rock-salt titanium nitride, Ga_{Ti} by PBEsol (remark: not checked against measurements) => Ω_rel 0.8 Å^3, formation energy sensitivity to equibiaxial tensile strain in the (001) plane, ∂E_form/∂ε -25 meV/%, strain coefficient of the formation energy for uniaxial stress along [100], tension positive -10 meV/%
amorphous mixed oxide of indium, gallium and zinc in the atomic proportions 1:3:2, 12 In atoms, quenched sample no. 2, free of defects by r2SCAN with semicore states (remark: such values missed their lab check, which had only other elements; a learned potential made the glass) => ¹¹⁵In C_Q magnitude averaged over all sites 228 MHz, site-averaged magnitude of the ¹¹⁵In NMR quadrupolar coupling C_Q (6 sites with 5 O in the first coordination shell) 247 MHz, site-averaged magnitude of the ¹¹⁵In NMR quadrupolar coupling C_Q (6 sites with 6 O in the first coordination shell) 210 MHz
scission of surface-bound Mo(PF₂)₂(PF₃) into surface-bound Mo(PF₂)₂ and PF₃ on Mo(110) by RPBE//rev-vdW-DF2 (remark: a ligand is bound by another atom than usual; the saddle is mainly another motion than the bond's breaking; a reactant or product has no intact minimum; further bonds break past the saddle) => transition-state energy relative to the adsorbed reactant 0.06 eV
Rh(111) with adsorbed H₂ by detailed balance with unit sticking on optB88-vdW//rev-vdW-DF2 (remark: the same calculation in rev-vdW-DF2 missed its lab check on binding energies) => log10 k_des (s⁻¹) at 200 °C 10.3, log10 k_des (s⁻¹) at 300 °C 10.9, log10 k_des (s⁻¹) at 400 °C 11.3
lanthanum-doped zinc blende Al₀.₇₅Sc₀.₂₅N, 16.7 at.% on the cation sublattice, fully relaxed, single Al₂₈Sc₁₂La₈N₄₈ SQS by r2SCAN+rVV10 => unit-cell volume per cation site 25.43 Å^3
amorphous In-Ga-Zn oxide (In:Ga:Zn = 2:1:3), O atom (bonded to 1 In and 3 Zn; 3.69 Å from the defect) at interstitial H (charge +1; as a hydroxyl; nearest metals Zn at 2.3 Å, Zn at 2.3 Å, Zn at 2.7 Å, Zn at 2.7 Å and Ga at 2.8 Å) by LAK on r2SCAN geometries (remark: such values missed their lab check; a learned potential made the glass) => ¹⁷O NMR quadrupolar coupling parameter C_Q 4.53 MHz
Ru(0001) surface with a 1/4 ML p(2×2) oxygen adlayer in hcp hollow sites, Ru atom (in O2Ru; bonded to 2 O, and to 2 Ru of the surface) of reacted RuO4 (split into O2Ru (on Ru) and 2 × O (on Ru)), adsorbed at a surface density of 0.99 × 10¹⁴ per cm² by r2SCAN ΔSCF on r2SCAN+rVV10 geometries (remark: not checked against measurements; other products may be lower; less sure for a transition metal in a compound) => Ru 3d5/2 chemical shift from ruthenium bonded to 4 O in the free RuO₄ molecule, vacuum-referenced by adding the adsorbate-free surface's work function -9.20 eV, initial-state Ru 3d5/2 CLS vs Ru bonded to 4 O in RuO₄(g), after adding Φ of the adsorbate-free surface -4.95 eV, final-state (FS) term of the Ru 3d5/2 CLS (ref. Ru bound to 4 O in RuO₄ gas, adsorbate-free surface WF added) -4.25 eV
monoclinic ordered Hf₀.₅Zr₀.₅O₂ (P2₁, no. 4), Cuᵢ, atomically ordered alloy by G₀W₀@r2SCAN + r2SCAN relaxation energies (remark: a lower state may be missing; less sure for a partly filled d or f shell; the carriers may be the host's own; the host's gap may be too narrow; not converged with the cell's size; not checked against measurements) => (2+/3+) CTL above the VBM 0.62 eV, (+/2+) CTL above the VBM 2.21 eV, (−/+) CTL above the VBM 4.71 eV
low-density amorphous InGaZnO₄ (5.53 g/cm³), H atom (neighbours Ga at 1.62 Å (which has 3 O), In at 2.10 Å (4 O); nearest O at 2.60 and 2.69 Å) at an O vacancy holding one H (charge 0; as H on metal; the missing O was bonded to 2 In and 1 Ga; nearest metals In at 1.9 Å, Ga at 2.0 Å, In at 2.2 Å, Zn at 3.9 Å and Zn at 3.9 Å) by LAK on r2SCAN geometries (remark: a learned potential made the glass; this form is never the stable one in HSE06) => spin-up minus spin-down s-electron count in the atomic PAW sphere 0.021 electrons
orthorhombic MoN (molybdenum mononitride) (Pnma, no. 62) by RPBE on r2SCAN geometries => ΔE_f -0.22 eV per atom [lab value: MoN (phase not stated): formation enthalpy -17 kcal/mol]
amorphous InZnO_x (In/Zn = 1/5), 14 O atoms (those within 4 Å of the defect) at an O vacancy holding two H (charge 0; as two H on metals; the missing O was bonded to 3 In; nearest metals In at 2.0 Å, In at 2.3 Å, In at 2.8 Å, Zn at 3.5 Å and Zn at 3.6 Å) by r²SCAN (remark: not checked against measurements; a learned potential made the glass) => average O 1s XPS binding-energy shift (initial-state approximation, referenced to the same atoms without the defect) 0.02 eV
(101)-oriented α-cristobalite SiO₂ with a single-silanol surface concentration of 4.9 × 10¹⁴ cm⁻², O atom (in C10H12HfLaO3; bonded to H, Hf and La) of the adsorbed product of the step Hf-O-H* + LaCp3 → Hf-O-La(C5H5)2* + CpH (earlier: HfCl4 binds at O-H and loses Cl as HCl, then H2O replaces the grafted group's Cl with OH, releasing HCl (three times)), adsorbed at a surface density of 0.61 × 10¹⁴ per cm² by r2SCAN ΔSCF on r2SCAN+rVV10 geometries (remark: its lab check passed, but had no case like this; the product may have lower forms) => oxygen 1s ionisation energy referred to the adsorbate-free surface's vacuum level after calibration against a single measured line 538.19 eV, oxygen 1s core-electron binding energy shift (ΔCEBE) from the same level in the substrate 0.22 eV, O 1s initial-state shift vs. the substrate line 0.35 eV, relaxation contribution to the O 1s chemical shift with respect to the substrate peak -0.13 eV
β-Si₃N₄(0001) surface with OH and NH densities of 6.0 and 6.0 nm⁻², respectively, reaction O-[C4H12NSi]* + Ru(EtCp)2 → O-Ru(EtCp)* + [C4H12NSi]EtCp (Ru(EtCp)2 = bis(ethylcyclopentadienyl)ruthenium) at a full inhibitor layer of bis(dimethylamino)dimethylsilane (bound by SiMe2(NMe2)2 + H* → SiC4H12N* + C2H7N; 2.0 per nm²), slab cell with a surface area of 1.50 nm² by HSE06-D3(BJ)//r2SCAN+rVV10 (remark: not checked against measurements; from a constrained structure, not a true saddle; the slab has a lower form) => apparent activation energy relative to the separated reactants 8.15 eV, transition-state energy relative to the adsorbed state 8.82 eV
HfO₂/SiO₂/(001) Si heterostructure, Si atom (bonded to 3 O at 1.62 to 1.67 Å and 1 Si at 2.39 Å; 1.3 Å from the defect's centre; 2.5 Å into the amorphous SiO2 from the Si/SiO2 interface at the channel's lower face) at an O vacancy (charge 0; 2.2 Å into the amorphous SiO2 from the Si/SiO2 interface at the channel's lower face) in a stack by r2SCAN ΔSCF on HSE06 geometries (remark: atoms' shifts narrowly missed their lab check; one small model of the interface; the frozen core made Si's shifts 12% too large in test molecules; includes this model's interface dipole) => Si 2p binding energy minus its mean over interior atoms of the silicon without the defect 2.51 eV
pristine (001) facet of C54-type TiSi₂, surface Si atom (bonded to H, 2 Si and 4 Ti; level with the adsorbate-free surface's top heavy atom) beside reacted SiHMe3 (split into C3H9Si (on Si and Ti) and H (on Si and Ti)), adsorbed at a surface density of 0.64 × 10¹⁴ per cm² by RPBE ΔSCF on r2SCAN+rVV10 geometries (remark: its lab check passed, but had no case like this; the thin slab distorts; the surface is metastable, as it has a lower form; other products may be lower) => Si 2p3/2 BE (vs. E_F, one-point calibration to experiment) 99.54 eV, silicon 2p3/2 core-electron binding energy shift (ΔCEBE) from the same level in the substrate 0.46 eV
CH₃CH₂CH₂CH* → CH₃CH₂CH₂C* + H* on Al/Ni-terminated NiAl(110) by harmonic transition-state theory on rev-vdW-DF2 (remark: this method missed its lab check on barriers) => log10 of the forward rate coefficient in s⁻¹ at 200 °C 10.8, log10 of the forward rate coefficient in s⁻¹ at 300 °C 11.3, log10 of the forward rate coefficient in s⁻¹ at 400 °C 11.7, log10(k_rev/s⁻¹) at 300 °C, per site at unit coverages 7.5
atomic chlorine adsorbed on the clean (111) facet of Ni, adsorbate surface density 1.20 × 10¹⁸ m⁻² by r2SCAN+rVV10 (remark: this method missed its lab check) => adsorption energy E_ads (negative = exothermic) -3.91 eV, adsorption energy E_ads, with ½ E(Cl₂) as the adsorbate reference -2.60 eV
4H-SiC (P63mc), N on C's site next to a vacancy of Si, 4H polytype, charge -2, spin 1/2, on the hexagonal site of C and the quasi-cubic site of Si, about C1 symmetry, nucleus: C with 4 Si at 1.88 to 1.90 Å, 2.92 Å from the atom with the most spin by r2SCAN on HSE06 geometries (remark: in a test radical the isotropic part was over 25% off the all-electron value) => isotropic ¹³C hyperfine coupling constant 20.2 MHz, anisotropic ¹³C HFC A_aniso (A∥ = A_iso + 2A_aniso) 4.19 MHz
InF₃ (bulk) (R-3c), etch reaction InF3(s) + 3 Hacac(g) → In(acac)3(g) + 3 HF(g) by RPBE//r2SCAN+rVV10 (remark: only r2SCAN+rVV10 has a lab check's verdict) => overall ΔE per removed atom 1.30 eV
Ca + Ru system (two neutral atoms in free space), Φ = V/V_C, with V_C the bare-nucleus Coulomb repulsion, lowest electronic state found by scalar-relativistic r2SCAN (remark: not checked against measurements) => Coulomb screening factor for atoms 0.6 Å apart 0.0418, Coulomb screening factor for atoms 0.7 Å apart 0.0289, Coulomb screening factor for atoms 0.8 Å apart 0.0191, Coulomb screening factor for atoms 0.9 Å apart 0.0127, Coulomb screening factor for atoms 1 Å apart 0.00848, Coulomb screening factor for atoms 1.1 Å apart 0.00570
zinc-blende gallium arsenide, V_{Ga}-B_{Ga} associate, charge -3, atom: B with 4 As at 2.13 to 2.19 Å, part of the defect by r²SCAN => net Bader charge on B in the ground state 0.20 e
unpassivated, adsorbate-free Si(001) surface, 2×1, reaction AsH2C(CH3)3(g) → AsHC(CH3)3* + H* (dissociative adsorption) at the two atoms of one dimer (bare Si and bare Si), lateral cell area of 2.36 nm² by r2SCAN+rVV10 => zero-point energy correction to the activation energy from the adsorbed state -0.08 eV, ZPE correction to the transition state energy, referenced to the separated reactants -0.05 eV, change in zero-point energy on adsorption, before reaction 0.03 eV, ZPE correction to the reaction energy, separated reactants → product 0.03 eV
α-gallium nitride, Cuᵢ by r²SCAN (remark: this charge state isn't settled) => Bader charge on Cu for defect charge state q = +2 0.64 e
monoclinic (P21/c) ZrO2 with Nd on 12.5% of the cation sites and compensating vacancies on 3.12% of the O sites, stress-free, one quasi-random Zr28Nd4O62 cell by PBEsol (remark: not checked against measurements; the polar phase is strongly distorted) => energy difference from the polar Pca2_1 phase, E − E(Pca2_1) -11.7 meV per formula unit